Simulation summary

| compound | system | functional | remark | energy of the molecule beside the bond before it reacts (relative to the free gas and the empty glass) [eV] |
|---|---|---|---|---|
| low-k organosilicate glass (SiCOH) with a 2:3 CH3:Si ratio (Si27C18O45H54 supercell) | reaction Si-CH3 + H2S → Si-SH + CH4 of one molecule with one Si-CH3 bond, scission of one 1.84 Å bond chosen for its low-energy product, with 3 O and 1 C around the attacked silicon and 3 H and 1 Si around the leaving carbon, whose other bonds lie 110°, 111° and 111° from it | r2SCAN+rVV10 | not checked against measurements; the glass is a bond-switching model | -0.37 |
| amorphous SiCN:H with a hydrogen content of 39 at.% (simulation cell Si36N22C28H54) | reaction Si-N + H2S → Si-SH + H-N of one molecule with one Si-N bond, for one 1.81 Å bond taken as typical, with N (3-fold coordinated by Si, at 109° and 123° to the bond) displaced from the attacked Si (coordinated to 1 H, 1 N and 2 C) | r2SCAN+rVV10 | not checked against measurements; the glass is a bond-switching model; includes a lasting rearrangement of the glass | 0.06 |